According to DFT-LDA, In3Mg [I4/mmm] has a volume of 23.6 Å³/atom.